Calculated properties

triclinic Ag₂BaGeSSe₃ (space group P1, No. 1), -1% axial strain in the [100] direction by r²SCAN -> atomic volume 26.2 A^3/atom
LiYRhAs (space group F-43m) by vdW-DF -> atomic volume 17.6 A^3/atom
monoclinic NbW (space group P2₁/m, No. 11) by TPSS -> atomic volume 16.8 A^3/atom
tetragonal Mg₂NaRbP₂ (space group P4mm, No. 99) by GGA-PBEsol -> atomic volume 24.5 A^3/atom
rhombohedral Bi₂S₂Se (space group R-3m, No. 166), -0.8% axial strain in the [1-100] direction by r²SCAN+D3(BJ) -> atomic volume 27.0 A^3/atom
rhombohedral Sn₂LiAgBr₆ (space group R3, No. 146) by GGA-PBEsol -> atomic volume 29.4 A^3/atom
tetragonal Zr₃SiO₈ (space group I-42m, No. 121) by MS0 -> atomic volume 10.8 A^3/atom
tetragonal MgLi₂GeS₄ (space group I-4, No. 82) by B3PW91 -> atomic volume 21.1 A^3/atom
BaMgPF (space group P4/nmm) by r²SCAN -> atomic volume 22.2 A^3/atom
cubic GaPtZrLi (space group F-43m, No. 216) by LAK -> atomic volume 16.1 A^3/atom
tetragonal Ga₂Co₂La (space group I4/mmm, No. 139) by GGA-PBEsol -> atomic volume 16.7 A^3/atom
hexagonal Pd₃Mo (space group P6₃/mmc, No. 194) by LDA -> atomic volume 14.2 A^3/atom
Pb2Sn2HgSe5 (space group Cm) by HSE -> atomic volume 28.6 A^3/atom
tetragonal Cu₃AgPt₂ (space group P4/mmm, No. 123) by EAM (force field) (remark: doubtful: it relaxed to a cell whose proportions differ from the given one's by over 8%) -> atomic volume 13.4 A^3/atom
D022 VAl3 (space group I4/mmm) by AM05 -> atomic volume 14.4 A^3/atom
monoclinic AlSc₂N₃ (space group P2/m, No. 10) by LDA -> atomic volume 10.0 A^3/atom
rhombohedral HgNa₂Cs₂As₂ (space group R-3m, No. 166) by HSE -> atomic volume 39.0 A^3/atom
SrCaRh4Sn4 (space group Cmmm) by r²SCAN -> atomic volume 22.2 A^3/atom
tetragonal Cu₄Zn₅ (space group I4/mmm, No. 139) by r²SCAN -> atomic volume 12.6 A^3/atom
tetragonal In₄N₂PAs (space group I-4, No. 82) by r²SCAN+rVV10 -> atomic volume 20.4 A^3/atom
orthorhombic Al₂CuIrMo₂ (space group F222, No. 22) by vdW-DF-cx -> atomic volume 14.9 A^3/atom
tetragonal Al₂In₃As₅ (space group I-4m2, No. 119) by MS-PBEl -> atomic volume 26.6 A^3/atom
orthorhombic Ga₂VTa (space group Amm2, No. 38), biaxial ε_∥ = -0.8%, (001) plane by HSE -> atomic volume 15.2 A^3/atom
tetragonal NbTaZr₂Ge₂ (space group P-4m2, No. 115) by GGA-PBEsol -> atomic volume 18.2 A^3/atom